First-principles data

Ba2BS6 (space group P2_1/c) / r2SCAN+rVV10 / incompressibility 32 GPa
Mn2Co5GeB2 (space group P4/mbm) / r²SCAN / site-resolved magnetic moment (Mn) 3.47 μB / site-resolved magnetic moment (Ge) -0.05 μB / site-resolved magnetic moment (B) -0.12 μB
NiFeMn2 (space group I-4m2) / r²SCAN / interband part of Im ε(ω) at a photon energy of 0.5 eV 13 / interband part of Im ε(ω) at a photon energy of 0.75 eV 24 / interband part of Im ε(ω) at a photon energy of 1 eV 33 / interband part of Im ε(ω) at a photon energy of 1.25 eV 33 / interband part of Im ε(ω) at a photon energy of 1.5 eV 31 / interband part of Im ε(ω) at a photon energy of 2 eV 23
InHf2ScN (space group P4/mmm) / r²SCAN / spectral position of the reflectivity minimum 720 nm / reflectance R(λ_dip) 41 %
PtCa3Sr (space group Cm) / r²SCAN / ω_p 1.96 eV / square root of the mean-square Fermi velocity 3.05 ×10⁵ m/s / electrical resistivity times electron MFP 42.0 ×10⁻¹⁶ Ω m² / lowest free-carrier plasma energy 1.78 eV / plasma frequency along the direction where it is highest 2.13 eV / product of resistivity and electron mean free path along the most favourable axis 35.0 ×10⁻¹⁶ Ω m²
Ga3PtSr2 (space group Fmmm) / r²SCAN / volume-specific absorption cross-section σ_abs/V of a small sphere in H₂O (400–700 nm) 34 μm²/μm³ / volume-specific absorption cross-section σ_abs/V of a small sphere in H₂O (700–1350 nm) 7.1 μm²/μm³
NbSr2N3 (space group C2/c) / r²SCAN / electron effective mass m_n* (density of states) 0.89 m_0 / 300 K effective density of conduction-band states N_C 2.1e+19 cm⁻³ / energy separation between the two lowest conduction bands 0.87 eV / m_h* 0.68 m_0 / hole density-of-states effective mass 0.97 m_0 / valence band effective density of states N_v at 300 K 2.4e+19 cm⁻³
AlAg2Sc (space group P6_3/mmc) / r²SCAN / ω_p 4.33 eV / square root of the mean-square Fermi velocity 4.88 ×10⁵ m/s / electrical resistivity times electron MFP 13.9 ×10⁻¹⁶ Ω m² / lowest free-carrier plasma energy 3.46 eV / plasma frequency along the direction where it is highest 4.70 eV / product of resistivity and electron mean free path along the most favourable axis 12.4 ×10⁻¹⁶ Ω m²
MgSeO4 (space group Cmcm) / r²SCAN / number of 4p electrons per selenium atom in filled states 1.4 / mean energy of the filled selenium 4p states measured from the valence band edge -5.67 eV / number of 2p electrons per oxygen atom in filled states 5.0 / mean energy of the filled oxygen 2p states measured from the valence band edge -2.51 eV
AlAuSr (space group P-6m2) / r²SCAN / interband part of Im ε(ω) at a photon energy of 3 eV 2.3 / interband part of Im ε(ω) at a photon energy of 5 eV 5.2
TiEuSrO4 (space group I4mm) / r²SCAN / separation of the two highest valence bands in the VBM spin channel 0.00 eV
C14H12CdN4O5S2 (space group C2/c) / r2SCAN+rVV10 / Pugh's ratio B/G 2.83 / longitudinal speed of sound 3.74 km s⁻¹ / transverse acoustic velocity 1.84 km s⁻¹ / average acoustic velocity 2.06 km s⁻¹ / Debye temperature (Θ_D) 274 K / κ_L,min 0.82 W/(m·K)
HfLa2CaAs4 (space group P2/m) / r2SCAN+rVV10 (remark: metallic, and in good metals electrons carry most of the heat) / Pugh's ratio B/G 1.61 / longitudinal speed of sound 4.69 km s⁻¹ / transverse acoustic velocity 2.73 km s⁻¹ / average acoustic velocity 3.03 km s⁻¹ / Debye temperature (Θ_D) 306 K / κ_L,min 0.65 W/(m·K)
Mg14ZnSn (space group P-6m2) / r²SCAN / ω_p 5.39 eV / square root of the mean-square Fermi velocity 8.03 ×10⁵ m/s / electrical resistivity times electron MFP 14.2 ×10⁻¹⁶ Ω m² / lowest free-carrier plasma energy 5.25 eV / plasma frequency along the direction where it is highest 5.66 eV / product of resistivity and electron mean free path along the most favourable axis 13.1 ×10⁻¹⁶ Ω m²
Ru5Hf2SiB2 (space group P4/mbm) / r²SCAN / interband part of Im ε(ω) at a photon energy of 3 eV 20 / interband part of Im ε(ω) at a photon energy of 5 eV 13
Y5Te8 (space group C2/m) / r2SCAN+rVV10 / worst-axis resistivity scaling figure of merit ρ_0 × λ 94.7 ×10⁻¹⁶ Ω m²